{"compound": "potassium iridium fluoride KIrF6", "space_group": "R-3m", "system": "(11-20) surface, 3.8 Å thick", "method": "HSE06", "avg. NN distance rNN [Å]": 1.987, "extent of the slab's atomic coordinates along the surface normal [Å]": 2.560, "min. internuclear distance [Å]": 1.869}
{"compound": "barium platinum palladium germanide Ba2Pt3PdGe4", "space_group": "P-4m2", "method": "revTPSS", "DOS within ~0.4 eV of EF [states/eV per atom]": 0.547}
{"compound": "palladium platinum germanide Pd2PtGe2", "space_group": "Cmc21", "method": "HSEsol", "DOS within ~0.2 eV of EF [states/eV per atom]": 0.261}
{"compound": "Co4Rh2Ni5 intermetallic", "space_group": "P1", "method": "HSE06", "DOS within ~0.4 eV of EF [states/eV per atom]": 0.309, "spin polarization near the Fermi level [%]": -30.57, "highest spin magnetic moment among all atomic sites [μ_B]": 2.221}
{"compound": "Y2Pd2In intermetallic", "space_group": "P4/mbm", "system": "(100) surface, 15.3 Å thick", "method": "HSE06", "E_vac − EF [eV]": 3.2}
{"compound": "Ti6CN2O3", "space_group": "C2/m", "method": "r²SCAN", "volume per atom [A^3/atom]": 10}
{"compound": "indium aluminum antimonide In3Al2Sb5", "space_group": "Imm2", "method": "HSE06", "calculated minimum direct band gap [eV]": 1.008}
{"compound": "NbAu2Ag", "system": "(110) film, about 8 Å thick, with Li for the outermost Ag", "method": "r²SCAN", "E_vac − EF [eV]": 4.2}